Simulation summary

Task: estimate the hybrid DFT (HSE06) result for ordered Ga2Te2.5Se0.5 (P1).
Answer: energy of mixing from Ga2Se3 and Ga2Te3 in the Cc structure 2.372 meV/atom

Q: What does OFR2 give for Ga2Te2Se (Cc) (remark: doubtful: it includes the strain energy of another functional's geometry)?
A: The energy of mixing from Ga2Se3 and Ga2Te3 in the Cc structure is 1.886 meV/atom.